| Compound | System | Theory | Remark | ⁷¹Ga quadrupolar coupling constant C_Q [MHz] |
|---|---|---|---|---|
| amorphous InGaZnO4 (cooled at 3 K/ps) | Ga atom (bonded to 4 O; 3.17 Å from the defect) at an O vacancy holding two H (charge +2; as one H on metal and a hydroxyl; the missing O was bonded to 2 In and 1 Zn; nearest metals In at 2.1 Å, Zn at 2.1 Å, In at 2.2 Å, Ga at 2.9 Å and Zn at 3.4 Å) | HSE06 on r2SCAN geometries | such values missed their lab check; a learned potential made the glass | -19.7 |